DFT results

We ran PET-OMat-S (machine-learned potential) on SrCaCdP₂ in Cmc2₁, No. 36 and found that its volume is 25 Å³ per atom.
We ran HSE06 on VIrRh4 in Cmmm and found that its volume is 13 Å³ per atom.
When CoNi₄Cu₂ in C2/m, No. 12 is calculated with r²SCAN, the volume is 11 Å³ per atom.
When NbMoW12Al2 in C2/m is calculated with PET-MAD-S 1.6 (machine-learned potential), the volume is 16 Å³ per atom.
When Cd₂Hg₄Se₅S in P1, No. 1 is calculated with PBEsol, the volume is 28 Å³ per atom.
We ran rigid-ion Morse (force field) on dibarium germanate in P2₁/m, No. 11 and found that its volume is 18 Å³ per atom.
When Hf₂As in P4/nmm, No. 129 is calculated with r²SCAN, the volume is 19 Å³ per atom.
When TaMnCoGa in F4̄3m, No. 216 is calculated with PBEsol, the volume is 13 Å³ per atom.
We ran MACE-MPA-0 (machine-learned potential) on AlTaNbW₅ in Pm, No. 6 and found that its volume is 16 Å³ per atom.
We ran PET-OMAD-S+D3(BJ) (machine-learned potential) on Hf₃PtSe₈ in C2/m, No. 12 and found that its volume is 22 Å³ per atom.
We ran HSE06 on Cu3Au5In in Imm2 and found that its volume is 16 Å³ per atom.
When Cr₃Pt₅ in Cmmm, No. 65 is calculated with PBEsol (remark: doubtful), the volume is 14 Å³ per atom.
We ran PET-OMat-S (machine-learned potential) on ZrCoSi in Pnma and found that its volume is 15 Å³ per atom.
When ordered ZnGe₀.₅Si₀.₅As₂ in P1, No. 1 is calculated with PBEsol, the volume is 22 Å³ per atom.
When TiRh₄Al₅ in P4/mmm, No. 123 is calculated with PET-OMAD-S (machine-learned potential), the volume is 14 Å³ per atom.
We ran r²SCAN on YbRu2Si2 in I4/mmm and found that its volume is 17 Å³ per atom.